Calculated properties

Q: What does HISS give for an O vacancy near the interface of monoclinic HfO2(001) on amorphous SiO2 (0.8 Å into the monoclinic HfO2 from interface 2) (remark: one site in one model; the same calculation in HSE06 missed its lab check)?
A: The ε(0/-1) − E_VBM (monoclinic HfO2) is 6.12 eV.

Task: estimate the HSE06 on r2SCAN geometries result for substitutionally C-doped InAlP2 (P-4m2, 3.12% of P sites, 6.8×10²⁰ cm⁻³) (ordered alloy supercell, periodic charge-neutral doping, pristine r2SCAN lattice constants, SOC not included) (remark: this method missed its lab check).
Answer: optical mass for E ∥ c in the rigid-band model of the undoped crystal at matched hole density 0.710 m_0 and optical effective mass in the plane normal to c of the pure host with the Fermi level rigidly shifted to give the same hole density 0.606 m_0

Q: What does r²SCAN give for the Ge-N pair (GeSi–NC) in 4H-SiC (4H, q = +1, Si site (4 × C at 1.89–1.90 Å) + C site (4 × Si at 1.88–1.90 Å))?
A: The ⟨q_Bader⟩ over 3 Si atoms at 2.4 Å from the defect centre is 2.82 e, the ⟨q_Bader⟩ over 3 C atoms at 2.4 Å from the defect centre is -2.44 e, the ⟨q_Bader⟩ over 6 C atoms at 3.2 Å from the defect centre is -2.76 e and the ⟨q_Bader⟩ over 3 C atoms at 3.9 Å from the defect centre is -2.77 e.

Task: estimate the transition-state theory on RPBE//r2SCAN+rVV10 result for the reaction O-Ta(NMe2)4* + H2 → O-TaH(NMe2)3* + HNMe2 (co-reactant's ligand exchange; following O-H* + Ta(NMe2)5 → O-Ta(NMe2)4* + HNMe2; the grafted Ta is bonded to one O of the surface) on hydroxylated α-cristobalite SiO2(101) (single silanols, 4.9 OH/nm²) (1.63 nm² supercell) (remark: r2SCAN+rVV10 missed its lab check on barriers).
Answer: log10 reaction rate (s⁻¹ per free site, from the gas, 1 Torr, 100 °C) -11.4, log10 reaction rate (s⁻¹ per free site, from the gas, 1 Torr, 200 °C) -8.3, log10 reaction rate (s⁻¹ per free site, from the gas, 1 Torr, 300 °C) -6.2 and log10 reaction rate (s⁻¹ per free site, from the gas, 1 Torr, 400 °C) -4.7